DFT results

| crystal | space group | system | method | result |
|---|---|---|---|---|
| HfTaW6S12Se4 | Imm2 | - | r2SCAN+D3(BJ) | longest Se–neighbour distance in the first coordination sphere 2.595 Å |
| orthorhombic Cu2GeSe3 | Fdd2 | under an applied pressure of 4 GPa | PBEsol | longest Se–neighbour distance in the first coordination sphere 2.466 Å; relative change in volume ΔV/V_0 -4.909 % |
| Cd3HgSe4 | Pm | -3.6% biaxial strain in the (100) plane | r²SCAN | longest Se–neighbour distance in the first coordination sphere 2.655 Å; ε_⊥ (normal to the (100) plane) 3.286 % |
| monoclinic MnSn2Se3S3 | Cm | biaxial ε_∥ = +1.5%, (001) plane | r2SCAN+rVV10 | longest Se–neighbour distance in the first coordination sphere 2.677 Å |
| orthorhombic ordered CdSe0.25Te0.25S0.5 | Amm2 | biaxial ε_∥ = -1.6%, (100) plane | r²SCAN | longest Se–neighbour distance in the first coordination sphere 2.670 Å; ε_⊥ (normal to the (100) plane) 1.625 % |
| Pb2Cd4Se3Te3 | Cm | at 3 GPa | PBEsol | longest Se–neighbour distance in the first coordination sphere 2.795 Å; relative change in volume ΔV/V_0 -8.176 % |
| Hf2VSe4Te2 | C2/m | at 6 GPa | r2SCAN+D3(BJ) | longest Se–neighbour distance in the first coordination sphere 2.567 Å; relative change in volume ΔV/V_0 -11.96 % |
| orthorhombic TaCoSe5 (tantalum cobalt selenide) | Cmcm | uniaxially strained by +1.5% along [100] | r2SCAN+rVV10 | longest Se–neighbour distance in the first coordination sphere 2.652 Å; mean transverse normal strain -0.486 % |
| W2Re3S6Se4 | Cm | at 2 GPa | r2SCAN+D3(BJ) | longest Se–neighbour distance in the first coordination sphere 2.586 Å; relative change in volume ΔV/V_0 -3.777 % |
| Ge7Se6Te | C2/m | at 3 GPa | r²SCAN | longest Se–neighbour distance in the first coordination sphere 2.831 Å; relative change in volume ΔV/V_0 -4.545 % |
| monoclinic Sc5GeSeS4 | C2/m | biaxial ε_∥ = +1.2%, (010) plane | r²SCAN | longest Se–neighbour distance in the first coordination sphere 2.719 Å; ε_⊥ (normal to the (010) plane) -0.368 % |
| orthorhombic VW3Se8 (vanadium tungsten selenide) | Pmm2 | - | r2SCAN+D3(BJ) | longest Se–neighbour distance in the first coordination sphere 2.532 Å |
| Cu2CdGeSe2Te2 | C2 | -2.4% biaxial strain in the (010) plane | HSE06 | longest Se–neighbour distance in the first coordination sphere 2.674 Å; ε_⊥ (normal to the (010) plane) 2.844 % |
| monoclinic Al2Se3S2 | Cm | uniaxially strained by -2% along [010] | HSE06 | longest Se–neighbour distance in the first coordination sphere 2.855 Å; mean transverse normal strain 0.868 % |
| monoclinic LuNbSe4 (lutetium niobium selenide) | C2/c | biaxial ε_∥ = +1%, (001) plane | r²SCAN | longest Se–neighbour distance in the first coordination sphere 2.996 Å; ε_⊥ (normal to the (001) plane) -0.793 % |
| orthorhombic Cu2MgSiSe4 | Pmn21 | uniaxially strained by +1% along [010] | HSE06 | longest Se–neighbour distance in the first coordination sphere 2.612 Å |
| orthorhombic CdAg2SiSe2Te2 | Fmm2 | biaxial ε_∥ = +1%, (001) plane | HSE06 | longest Se–neighbour distance in the first coordination sphere 2.785 Å; ε_⊥ (normal to the (001) plane) -1.312 % |
| orthorhombic ordered GeSe0.25Te0.75 | Pmc21 | - | r2SCAN+rVV10 | longest Se–neighbour distance in the first coordination sphere 2.666 Å |
| orthorhombic ordered W0.25Mo0.75S1.5Se0.5 | Imm2 | under an applied pressure of 0.5 GPa | r2SCAN+D3(BJ) | longest Se–neighbour distance in the first coordination sphere 2.522 Å; relative change in volume ΔV/V_0 -1.071 % |
| orthorhombic CsPrCdSe3 (cesium praseodymium cadmium selenide) | Cmcm | biaxial ε_∥ = -2%, (001) plane | PBEsol | longest Se–neighbour distance in the first coordination sphere 2.982 Å; ε_⊥ (normal to the (001) plane) 0.640 % |
| TeSe3O8 | Pm | +2% uniaxial strain along [010] | r2SCAN+D3(BJ) | longest Se–neighbour distance in the first coordination sphere 1.828 Å; mean transverse normal strain -0.357 % |
| orthorhombic ordered Sn0.25Ge0.75Se0.75Te0.25 | Amm2 | biaxial ε_∥ = -1%, (100) plane | HSE06 | longest Se–neighbour distance in the first coordination sphere 3.325 Å; ε_⊥ (normal to the (100) plane) 0.540 % |
| orthorhombic In2Se (indium selenide) | Pnnm | under an applied pressure of 4 GPa | r²SCAN | longest Se–neighbour distance in the first coordination sphere 3.082 Å; relative change in volume ΔV/V_0 -9.402 % |
| Hf2SSeTe2 | Pmm2 | at 1.5 GPa | r²SCAN | longest Se–neighbour distance in the first coordination sphere 2.783 Å; relative change in volume ΔV/V_0 -3.588 % |
| PdGeS2Se | C2/m | -0.75% biaxial strain in the (010) plane | r2SCAN+rVV10 | longest Se–neighbour distance in the first coordination sphere 2.440 Å; ε_⊥ (normal to the (010) plane) 0.194 % |
| Hf2Sn3Se10 | C2/m | -1.5% biaxial strain in the (001) plane | r2SCAN+D3(BJ) | longest Se–neighbour distance in the first coordination sphere 2.759 Å; ε_⊥ (normal to the (001) plane) 0.954 % |
| orthorhombic ReWMoNbSe8 | Pmm2 | biaxial ε_∥ = +0.75%, (010) plane | r2SCAN+D3(BJ) | longest Se–neighbour distance in the first coordination sphere 2.578 Å; ε_⊥ (normal to the (010) plane) -0.187 % |
| monoclinic Te3Se4 | C2/m | under an applied pressure of 3 GPa | r2SCAN+D3(BJ) | longest Se–neighbour distance in the first coordination sphere 2.860 Å; relative change in volume ΔV/V_0 -8.881 % |
| monoclinic PtTaS2Se2 | P2/m | under an applied pressure of 8 GPa | r2SCAN+D3(BJ) | longest Se–neighbour distance in the first coordination sphere 2.566 Å; relative change in volume ΔV/V_0 -12.71 % |
| triclinic Ga2TeSe2 | P1 | biaxial ε_∥ = +2.4%, (001) plane | r²SCAN | longest Se–neighbour distance in the first coordination sphere 2.506 Å; ε_⊥ (normal to the (001) plane) -0.680 % |
| monoclinic PtHf2S2Se4 | Cm | uniaxially strained by -2% along [001] | r2SCAN+D3(BJ) | longest Se–neighbour distance in the first coordination sphere 2.713 Å; mean transverse normal strain 0.762 % |
| monoclinic ordered Sb2Se1.25S0.25Te1.5 | Cm | uniaxially strained by -1.5% along [100] | r2SCAN+D3(BJ) | longest Se–neighbour distance in the first coordination sphere 2.879 Å; mean transverse normal strain 0.324 % |